DFT results

Formula & Case & Functional & Remark & Result \\
\hline
C2H2 adsorbed on Rh(211) & - & detailed balance with unit sticking on optB88-vdW//rev-vdW-DF2 & the same calculation in rev-vdW-DF2 missed its lab check on binding energies & log10 of the thermal desorption rate constant k$_{des}$ in s⁻¹ at 200 °C -14.2; log10 of the thermal desorption rate constant k$_{des}$ in s⁻¹ at 300 °C -8.7; log10 of the thermal desorption rate constant k$_{des}$ in s⁻¹ at 400 °C -4.9 \\
otherwise clean (10$\bar{1}$0)-oriented AlN surface & reaction NH3(g) + H* → NH2* + H2(g) (exchange with a surface group; the molecule's H atom bonds to the surface group's H atom, and the rest of the molecule stays on the surface) at a surface Al atom, 1.23 nm² cell & r2SCAN+rVV10 & the saddle covers only a later part of the step; the saddle may be that of another motion & ZPE(TS) − ZPE(adsorbed state) -0.18 eV; change in the transition-state energy on including ZPE, versus separated reactants -0.05 eV \\
SiMe2(NMe2)2 adsorbed on bare rutile SnO2(110) & coverage 0.78 per nm², intact & HSE06-D3//r2SCAN+rVV10 & not checked against measurements; depends on the slab's thickness; at best metastable, as a reacted form is lower in r2SCAN+rVV10 & adsorbate binding energy E$_{b}$ (more negative = stronger binding) -2.31 eV \\
ferroelectric orthorhombic (Pca2_1) Hf$_{0.5}$Zr$_{0.5}$O$_{2}$(001) sandwiched between RhAl(110) electrodes under short-circuit conditions & 8 cation planes thick, ordered alloy, CsCl-type RhAl strained to fit the film, abrupt single-domain model, polarization counted from cubic fluorite, polarized from bottom to top, with one O moved from the film's outermost layer into the electrode at the top interface, one per 79 Å², neutral cell, planes counted from the interface that the polarization points away from & r2SCAN+rVV10 & not checked against measurements; an electrode reconstructed; the defect is spread over several sites & local band energy relative to E$_{F}$ in cation plane 1, with the defect minus without -0.05 eV; local band energy relative to E$_{F}$ in cation plane 2, with the defect minus without -0.09 eV; local band energy relative to E$_{F}$ in cation plane 3, with the defect minus without -0.13 eV; local band energy relative to E$_{F}$ in cation plane 4, with the defect minus without -0.15 eV; local band energy relative to E$_{F}$ in cation plane 5, with the defect minus without -0.18 eV; local band energy relative to E$_{F}$ in cation plane 6, with the defect minus without -0.22 eV \\